Simulation summary

| crystal | space group | theory | frequency ω of the strongest infrared-active mode [1/cm] | infrared intensity I$_{IR}$ of the strongest IR-active phonon [km/mol] | total intensity of the IR-active modes [km/mol] | highest LO frequency of the IR-active modes [1/cm] |
|---|---|---|---|---|---|---|
| orthorhombic Fe$_{4}$Bi$_{2}$O$_{9}$ | Pbam | PBEsol+U | 378 | 2336 | 14889 | 822 |
| Ca2CuF6 | Cmce | r2SCAN and HSE06 | 344 | 498 | 2255 | 568 |
| CaCoN3 | C2/m | r2SCAN and HSE06 | 1847 | 7873 | 9274 | 1972 |
| cubic zinc cobaltite | Fd-3m | r2SCAN+U | 581 | 2127 | 3094 | 724 |
| olivine-type Mn$_{2}$GeSe$_{4}$ | - | r2SCAN and PBEsol+U | 291 | 175 | 1689 | 304 |
| monoclinic potassium gadolinium tungstate | C2/c | r2SCAN and HSE06 | 603 | 1935 | 11392 | 945 |
| MnTe | F-43m | r2SCAN+rVV10 and PBEsol+U | 191 | 261 | 261 | 217 |
| monoclinic AsOF | P2$_{1}$ | r2SCAN+rVV10 and r2SCAN | 614 | 566 | 1397 | 846 |
| HfTa(AsO4)3 | R3c | DFT-r2SCAN | 772 | 4307 | 19404 | 1058 |
| triclinic Mo$_{3}$MgS$_{4}$ | P-1 | DFT-r2SCAN | 429 | 442 | 2323 | 446 |
| rhombohedral BiCa$_{2}$SbO$_{6}$ | R3 | DFT-r2SCAN | 347 | 2939 | 9461 | 662 |
| tetragonal Ca$_{2}$Ba$_{2}$SbAsO | I4mm | r2SCAN+rVV10 and r2SCAN | 288 | 1500 | 3508 | 343 |
| tetragonal vanadium monotelluride | P4/nmm | r2SCAN+U+rVV10 and PBEsol+U | 199 | 31.2 | 59.2 | 260 |
| orthorhombic MgSrBaSbP | Cmc2$_{1}$ | r2SCAN+rVV10 and r2SCAN | 281 | 475 | 1907 | 316 |
| hexagonal gadolinium oxysulfide | P-3m1 | r2SCAN and HSE06 | 350 | 1839 | 3788 | 550 |
| monoclinic AlInSe$_{2}$ | C2/c | r2SCAN+rVV10 and r2SCAN | 326 | 490 | 1316 | 386 |
| paracelsian (barium aluminosilicate) | - | DFT-r2SCAN | 953 | 1204 | 8586 | 1129 |
| 2H-copper gallium oxide | - | DFT-r2SCAN | 388 | 1377 | 2116 | 755 |
| triclinic RhSO$_{4}$F | P-1 | DFT-r2SCAN | 1051 | 1710 | 6007 | 1171 |
| trigonal Eu$_{2}$H$_{3}$Cl | P-3m1 | PBEsol+U | 515 | 6451 | 10528 | 1101 |
| trigonal NiCaBaF$_{6}$ | P-31c | r2SCAN+U and HSE06 | 343 | 1125 | 2077 | 475 |
| orthorhombic Al$_{2}$GeO$_{4}$ | Ama2 | DFT-r2SCAN | 606 | 764 | 5046 | 1088 |
| tetragonal VMg$_{2}$F$_{6}$ | P4$_{2}$/mnm | r2SCAN+U and HSE06 | 456 | 1019 | 2316 | 602 |
| monoclinic CoLi$_{2}$Cl$_{4}$ | P2/m | r2SCAN+U and HSE06 | 201 | 553 | 1787 | 364 |